{"formula": "Hf4C2AsTe", "sg": "P-6m2, hexagonal", "xc": "SevenNet-l3i5 (machine-learned potential)", "formation enthalpy [eV atom⁻¹]": -0.94}
{"formula": "Zr3VC4", "sg": "Cmmm, orthorhombic", "xc": "HSE06", "formation enthalpy [eV atom⁻¹]": -0.79}
{"formula": "Ti3Pd5", "sg": "P4/mmm", "xc": "BEEF-vdW", "formation enthalpy [eV atom⁻¹]": -0.56}
{"formula": "Be4Zn4S5Se3", "sg": "R3m", "xc": "optPBE-vdW", "remark": "doubtful: it includes the strain energy of another functional's geometry", "formation enthalpy [eV atom⁻¹]": -0.91}
{"formula": "cubic antiperovskite La3AlN", "xc": "MACE-MPA-0 (machine-learned potential)", "formation enthalpy [eV atom⁻¹]": -0.79}
{"formula": "NbNi6Al", "sg": "P-6m2, hexagonal", "xc": "HSE06", "remark": "doubtful: it includes the strain energy of another functional's geometry", "formation enthalpy [eV atom⁻¹]": -0.28}
{"formula": "ScSi", "sg": "Pnma, orthorhombic", "xc": "WC", "remark": "doubtful: it includes the strain energy of another functional's geometry", "formation enthalpy [eV atom⁻¹]": -0.89}
{"formula": "Mo3IrPt2", "sg": "P4/mmm, tetragonal", "xc": "OFR2", "formation enthalpy [eV atom⁻¹]": -0.30}
{"formula": "PbGe2Si2", "sg": "Imm2, orthorhombic", "xc": "PBEsol", "formation enthalpy [eV atom⁻¹]": 0.22}
{"formula": "MgZn2O3", "sg": "Immm, orthorhombic", "xc": "r²SCAN", "formation enthalpy [eV atom⁻¹]": -1.75}
{"formula": "Sr2Cu3AgTe4", "sg": "C222", "xc": "r²SCAN", "formation enthalpy [eV atom⁻¹]": -0.73}
{"formula": "BaLaZn2Ge2", "sg": "P-3m1", "xc": "rMS-RPBEl", "formation enthalpy [eV atom⁻¹]": -0.61}
{"formula": "HfPd5", "sg": "Cmmm", "xc": "PBEsol", "formation enthalpy [eV atom⁻¹]": -0.63}
{"formula": "MgZrTiO5", "sg": "Cmc21, orthorhombic", "xc": "LDA", "formation enthalpy [eV atom⁻¹]": -3.50}
{"formula": "ordered SbSeBr0.75Cl0.25", "sg": "P3m1, trigonal", "xc": "PET-OMat-S+D3(BJ) (machine-learned potential)", "formation enthalpy [eV atom⁻¹]": -0.57}
{"formula": "AlTe", "sg": "I4/mcm, tetragonal", "xc": "MS0", "formation enthalpy [eV atom⁻¹]": -0.15}
{"formula": "KNbS3", "sg": "Amm2, orthorhombic", "xc": "r²SCAN", "remark": "doubtful: it relaxed to a cell whose proportions differ from the given one's by over 8%", "formation enthalpy [eV atom⁻¹]": -1.21}
{"formula": "ScTiNbAu", "sg": "P4mm, tetragonal", "xc": "rSCAN", "remark": "doubtful: it includes the strain energy of another functional's geometry", "formation enthalpy [eV atom⁻¹]": -0.27}
{"formula": "IrPdNi2Ge2", "sg": "P4mm, tetragonal", "xc": "r²SCAN+rVV10", "formation enthalpy [eV atom⁻¹]": -0.32}
{"formula": "Cu3RhAl4", "sg": "Cmmm, orthorhombic", "xc": "PBEsol", "formation enthalpy [eV atom⁻¹]": -0.45}
{"formula": "HfNbS2Te2", "sg": "P3m1, trigonal", "xc": "HSE06", "remark": "doubtful: it includes the strain energy of another functional's geometry", "formation enthalpy [eV atom⁻¹]": -1.03}
{"formula": "Zr4GaC2P", "sg": "P-6m2, hexagonal", "xc": "MS-PBEl", "formation enthalpy [eV atom⁻¹]": -0.97}
{"formula": "AlSc4InN6", "sg": "P3m1", "xc": "r²SCAN+D3(BJ)-ATM", "remark": "doubtful: it includes the strain energy of another functional's geometry", "formation enthalpy [eV atom⁻¹]": -1.69}
{"formula": "HgIn2Se4", "sg": "P-42m, tetragonal", "xc": "PET-OMAD-S (machine-learned potential)", "formation enthalpy [eV atom⁻¹]": -0.43}